We ran r2SCAN on rhombohedral AlAuO2 [No. 166] and found that its mean Au Bader volume is 17.7 Å3, its mean Al Bader volume is 3.3 Å3 and its mean O Bader volume is 11.8 Å3.
When monoclinic La6Ge2BiTe3 [No. 12] is calculated with r2SCAN+rVV10, the mean La Bader volume is 24.6 Å3, the mean Ge Bader volume is 38.6 Å3, the mean Bi Bader volume is 44.3 Å3 and the mean Te Bader volume is 44.0 Å3.
When trigonal Au2Ba3 [No. 164] is calculated with r2SCAN, the mean Ba Bader volume is 32.8 Å3 and the mean Au Bader volume is 45.3 Å3.
When monoclinic CeK2Br2Cl4 [No. 12] is calculated with r2SCAN+rVV10, the mean K Bader volume is 22.8 Å3, the mean Ce Bader volume is 17.7 Å3, the mean Br Bader volume is 40.1 Å3 and the mean Cl Bader volume is 34.3 Å3.